## Au1 Ga4 Se7 (Pmn2_1)
r²SCAN+rVV10 results
plasma frequency: 2.03 eV
rms Fermi velocity: 3.47 ×10⁵ m/s
resistivity times mean free path: 43.6 ×10⁻¹⁶ Ω m²
lowest plasma frequency: 0.37 eV
highest plasma frequency: 3.47 eV
resistivity times mean free path along best axis: 15.1 ×10⁻¹⁶ Ω m²

## Fe1 O9 Sb2 Sr3 (C2/m)
r²SCAN+U results
plasma frequency: 0.66 eV
rms Fermi velocity: 1.91 ×10⁵ m/s
resistivity times mean free path: 422 ×10⁻¹⁶ Ω m²
lowest plasma frequency: 0.57 eV
highest plasma frequency: 0.71 eV
resistivity times mean free path along best axis: 265 ×10⁻¹⁶ Ω m²

## Nb3Ru4Zn (I4/mmm)
r2SCAN meta-GGA results
plasma frequency: 3.08 eV
rms Fermi velocity: 3.58 ×10⁵ m/s
resistivity times mean free path: 20.5 ×10⁻¹⁶ Ω m²
lowest plasma frequency: 1.97 eV
highest plasma frequency: 3.51 eV
resistivity times mean free path along best axis: 15.9 ×10⁻¹⁶ Ω m²

## Hf3ZrCo (Cmmm)
r2SCAN meta-GGA results
plasma frequency: 3.34 eV
rms Fermi velocity: 2.91 ×10⁵ m/s
resistivity times mean free path: 13.8 ×10⁻¹⁶ Ω m²
lowest plasma frequency: 2.22 eV
highest plasma frequency: 4.54 eV
resistivity times mean free path along best axis: 7.88 ×10⁻¹⁶ Ω m²

## Ag1 Pd1 Pt1 Zn1 (P4mm)
r2SCAN meta-GGA results
plasma frequency: 7.12 eV
rms Fermi velocity: 10.2 ×10⁵ m/s
resistivity times mean free path: 10.3 ×10⁻¹⁶ Ω m²
lowest plasma frequency: 7.00 eV
highest plasma frequency: 7.35 eV
resistivity times mean free path along best axis: 10.2 ×10⁻¹⁶ Ω m²

## Hg3 K6 O1 Rb2 (C2/m)
r2SCAN meta-GGA results
plasma frequency: 1.85 eV
rms Fermi velocity: 3.30 ×10⁵ m/s
resistivity times mean free path: 50.2 ×10⁻¹⁶ Ω m²
lowest plasma frequency: 1.65 eV
highest plasma frequency: 2.15 eV
resistivity times mean free path along best axis: 40.4 ×10⁻¹⁶ Ω m²

## La2CuZnO6 (R-3)
r2SCAN meta-GGA results
plasma frequency: 1.98 eV
rms Fermi velocity: 3.60 ×10⁵ m/s
resistivity times mean free path: 48.5 ×10⁻¹⁶ Ω m²
lowest plasma frequency: 1.88 eV
highest plasma frequency: 2.18 eV
resistivity times mean free path along best axis: 42.6 ×10⁻¹⁶ Ω m²

## Bi2 Ni3 Te2 (C2/m)
r²SCAN+rVV10 results
plasma frequency: 3.22 eV
rms Fermi velocity: 3.94 ×10⁵ m/s
resistivity times mean free path: 19.7 ×10⁻¹⁶ Ω m²
lowest plasma frequency: 3.13 eV
highest plasma frequency: 3.29 eV
resistivity times mean free path along best axis: 18.3 ×10⁻¹⁶ Ω m²

## La3 Mg1 N1 (Pmmm)
r²SCAN+rVV10 results
plasma frequency: 3.64 eV
rms Fermi velocity: 3.82 ×10⁵ m/s
resistivity times mean free path: 15.1 ×10⁻¹⁶ Ω m²
lowest plasma frequency: 3.25 eV
highest plasma frequency: 4.28 eV
resistivity times mean free path along best axis: 11.6 ×10⁻¹⁶ Ω m²

## Ru1 Sn1 (Pm-3m)
r2SCAN meta-GGA results
plasma frequency: 3.80 eV
rms Fermi velocity: 7.78 ×10⁵ m/s
resistivity times mean free path: 31.1 ×10⁻¹⁶ Ω m²

## Al1 Sr2 Te4 (P2_1/m)
r²SCAN+rVV10 results
plasma frequency: 3.23 eV
rms Fermi velocity: 14.6 ×10⁵ m/s
resistivity times mean free path: 68.3 ×10⁻¹⁶ Ω m²
lowest plasma frequency: 0.06 eV
highest plasma frequency: 5.59 eV
resistivity times mean free path along best axis: 22.8 ×10⁻¹⁶ Ω m²

## Mg3 Pt1 Y4 (P4/mmm)
r2SCAN meta-GGA results
plasma frequency: 2.99 eV
rms Fermi velocity: 3.55 ×10⁵ m/s
resistivity times mean free path: 20.9 ×10⁻¹⁶ Ω m²
lowest plasma frequency: 2.82 eV
highest plasma frequency: 3.08 eV
resistivity times mean free path along best axis: 20.2 ×10⁻¹⁶ Ω m²